According to r²SCAN, the (110) surface of PuPt (space group Cmcm) (ending in Pt over Pu) has a WF of 3.67 eV. According to r²SCAN, the (101) face of Sc2Mg2AgAu2Zn (space group No. 115) (terminated by AgZn over 2 Sc) has a WF of 3.90 eV. At the r²SCAN level, the (110) face of L12 Mn3Ir (space group No. 221) (terminated by a half layer of MnIr over 2 Mn) shows a WF of 4.15 eV. According to r2SCAN+rVV10, the (10-10) face of wurtzite indium bismuthide (terminated by InBi over InBi) has a WF of 4.31 eV.